We ran harmonic transition-state theory on optB88-vdW//rev-vdW-DF2 on the loss of one H atom from adsorbed CH3CHO to the Mo(110) surface, leaving CH3CO* and H* (remark: the same calculation in rev-vdW-DF2 missed its lab check on barriers) and found that its log10 k_fwd (s⁻¹) at 200 °C is 11.0, its log10 k_fwd (s⁻¹) at 300 °C is 11.4, its log10 k_fwd (s⁻¹) at 400 °C is 11.7, its log10 of the reverse rate constant in s⁻¹ at 300 °C, per site at unit coverages is 5.4 and its reactive sticking coefficient at 300 °C (log10) is 0.0. When the aqueous-phase reaction of HF2⁻ with SiH(SiH3)(OH)-SiH3 (Si cluster model) that breaks the Si-Si bond (3 further explicit waters, etchant at 1 mol/L, associative path) is calculated with PBE0-D3(BJ)/SMD//B3LYP-D4 (remark: this method missed its lab check), the reactant-complex free energy at 25 °C, referenced to the free reactants is 17.9 kJ mol⁻¹, the first transition-state Gibbs energy referenced to infinitely separated reactants (silicon–fluorine bond formation and 2 hydrogen transfers, 25 °C) is 57.9 kJ mol⁻¹, the free energy of intermediate 1 (adduct) at 25 °C with respect to the separated reactants is 42.1 kJ mol⁻¹, the Gibbs free energy of TS2 (Si–Si bond cleavage) relative to the separated reactants at 25 °C is 65.1 kJ mol⁻¹, the Gibbs free energy of the second intermediate (bond cleaved, new group on the central atom) relative to the separated reactants at 25 °C is 64.5 kJ mol⁻¹ and the relative free energy of TS3 (2 H transfers, 25 °C, isolated reactants = 0) is 63.3 kJ mol⁻¹. When an As interstitial defect in ordered Hf0.5Zr0.5O2 [Cmmm, No. 65] is calculated with DD-RSH-CAM, the nearest-neighbour distance d_NN of As (neighbour: O), charge +5 is 1.76 Å, the nearest-neighbour distance d_NN of As (neighbour: O), charge -1 is 2.02 Å, the nearest-neighbour distance d_NN of As (neighbour: Hf), charge -3 is 2.59 Å, the nearest-neighbour distance d_NN of As (neighbour: Hf), charge -4 is 2.57 Å and the nearest-neighbour distance d_NN of As (neighbour: Hf), charge -5 is 2.54 Å. We ran scalar-relativistic Hartree-Fock on an isolated pair of neutral H and Pd atoms (lowest electronic state found, relative to the separate atoms) (remark: not checked against measurements) and found that its interaction energy at a separation of 0.6 Å is 56.26 eV, its interaction energy at a separation of 0.7 Å is 30.77 eV, its interaction energy at a separation of 0.8 Å is 16.94 eV, its interaction energy at a separation of 0.9 Å is 9.097 eV, its interaction energy at a separation of 1 Å is 4.519 eV and its interaction energy at a separation of 1.1 Å is 1.807 eV.